First-principles data

one platinum atom on an unsupported 1T-phase HfSe2 monolayer with one selenium vacancy on the upper side
functional: HSE06+rVV10 on r2SCAN+rVV10 geometries
remark: the same calculation in r2SCAN+rVV10 missed its lab check
energy relative to an adatom on the pristine sheet (at the transition state for passing through): -0.64 eV

Fe at the coincidence interface between Cu(111) and bcc Ta(110), 1 solute per 0.78 nm², 14:10 surface unit cell match, twist angle 10.2°, Ta strain 3.1% and -2.7%
functional: PBEsol
remark: the same calculation in r2SCAN missed its lab check; an idealized interface, with no sites tried inside the Ta; the conductor would break within itself first
Rice-Wang change in the work of separation per solute atom (negative if embrittling) (solute on the Ta fracture surface): 0.33 eV

amorphous In-Ga mixed oxide with a molar In-to-Ga ratio of 1:5, O atom (bonded to 1 In and 2 Ga; to 3 Ga without the defect; 3.14 Å from the defect) at an O vacancy holding one H (charge +1; as H on metal; the missing O was bonded to 1 In and 2 Ga; nearest metals Ga at 1.8 Å, In at 2.3 Å, Ga at 3.0 Å, Ga at 3.6 Å and Ga at 3.7 Å)
functional: r2SCAN
remark: not checked against measurements; a learned potential made the glass; includes a lasting rearrangement of the glass; without the cell's charged background, about 0.2 eV higher per unit of positive charge; with the core hole its sign may differ
initial-state O 1s binding-energy shift (relative to its element's mean in the defect-free film): -0.48 eV
initial-state O 1s binding-energy shift (relative to the same atom without the defect): -0.69 eV

the gas-phase ligand exchange MoI4 + BCl3 → MoClI3 + BCl2I
functional: ωB97X-D3(BJ)
Mo-Cl distance (new bond in the first product): 2.22 Å
Mo-Cl Mayer bond order (new bond in the first product): 1.13
Hirshfeld charge on the Mo in the first product: 0.41 e
B-I distance (new bond in the second product): 2.11 Å
B-I Mayer bond order (new bond in the second product): 1.32
Hirshfeld charge on the B in the second product: 0.11 e

gas-phase ligand exchange Cu(acac)2 + AlI3 → Cu(acac)I + Al(acac)I2, acac: acetylacetonate
functional: ωB97X-D3(BJ)
reaction entropy at 298 K and 1 bar: 9.8 J/(mol K)
zero-point contribution to the reaction enthalpy: 2.1 kJ/mol

amorphous Ga-Zn oxide (Ga:Zn = 5:1), Ga atom (with a share of the trapped electrons; neighbours O at 1.85, 1.88 and 1.90 Å; nearest metal Ga at 2.45 Å; 1.61 Å from the defect) at an O vacancy (charge 0; the missing O was bonded to 2 Ga and 1 Zn; nearest metals Ga at 1.6 Å, Ga at 1.6 Å, Zn at 2.3 Å, Ga at 2.9 Å and Ga at 3.2 Å)
functional: HSE06 on r2SCAN geometries
remark: such values missed their lab check; a learned potential made the glass
quadrupole coupling C_Q of ⁷¹Ga: -20.7 MHz
field-gradient asymmetry η: 0.60

gaseous Mo(C6H6)(CO)2, name: (benzene)dicarbonylmolybdenum
functional: G0W0@ωB97X-D3(BJ)//ωB97X-D3(BJ)
remark: not checked against measurements
binding energy of occupied level 7 (counted from the highest, with levels of like energy grouped): 14.4 eV
binding energy of occupied level 8 (counted from the highest, with levels of like energy grouped): 14.6 eV
binding energy of occupied level 9 (counted from the highest, with levels of like energy grouped): 14.6 eV
binding energy of occupied level 10 (counted from the highest, with levels of like energy grouped): 15.4 eV
binding energy of occupied level 11 (counted from the highest, with levels of like energy grouped): 16.4 eV
binding energy of occupied level 12 (counted from the highest, with levels of like energy grouped): 17.7 eV

a-Si3N4 surface (4.3 NH2 nm⁻², 4.3 NH nm⁻²), band of the antisymmetric Si-C stretch of CH3 bonded to Si (mixed with the rock of CH3 bonded to Si; the lower in wavenumber of 2 such; 2 modes per cell) at the reacting site after the step N-H* + SiMe3(NMe2) → N-SiMe3* + HNMe2, 1.2 nm² per periodic cell
functional: r2SCAN+rVV10
remark: not checked against measurements; one small patch, and a learned potential made the glass; the product may have lower forms
infrared intensity (per cell, field normal to the surface): 1.4 km/mol

amorphous In-Ga mixed oxide with a molar In-to-Ga ratio of 1:2, In atom (bonded to 6 O; 3.68 Å from the defect) at interstitial H (charge -1; as H on metal; nearest metals Ga at 1.6 Å, In at 2.1 Å, Ga at 2.8 Å, Ga at 2.8 Å and Ga at 2.8 Å)
functional: r2SCAN
remark: not checked against measurements; a learned potential made the glass; usually not the lowest form at this charge; without the cell's charged background, about 0.2 eV higher per unit of positive charge; with the core hole its sign may differ
initial-state In 1s binding-energy shift (relative to its element's mean in the defect-free film): -0.41 eV
initial-state In 1s binding-energy shift (relative to the same atom without the defect): 0.08 eV

V interstitial in a-TiB2, relaxation started from the biggest holes in the network, averaged over sites
functional: RPBE on r2SCAN geometries
remark: the same calculation in r2SCAN missed its lab check; a learned potential made the glass; the glass settled further at some sites; other atoms move most in some hops; some hops don't start from their lowest state; single hops understate the barrier to diffusion
barrier of the easiest single hop: 2.15 eV
solution energy at the easiest hop's saddle (against bulk V): 1.11 eV

MoO2Cl2 adsorbate on tetragonal MoSi2(112) (Si termination) precovered with N(CH3)2 at 4.0 nm⁻², slab cell with a surface area of 1.24 nm²
functional: rev-vdW-DF2
remark: the surface itself rearranges; it may split as it lands
shortest bond from adsorbate Mo to surface Si: 2.54 Å
shortest bond from adsorbate Mo to surface Mo: 3.02 Å
shortest bond from adsorbate Cl to surface Si: 2.21 Å
shortest bond from adsorbate O to surface Si: 1.73 Å
shortest bond from adsorbate O to surface Mo: 2.09 Å
longest Mo-Cl bond length within the adsorbate: 2.63 Å

N2* on Cl-precovered Rh(111), 6.0 Cl nm⁻², slab cell with a surface area of 1.01 nm²
functional: rev-vdW-DF2
shortest bond from adsorbate N to surface Rh: 1.93 Å
N-N bond length within the adsorbate: 1.12 Å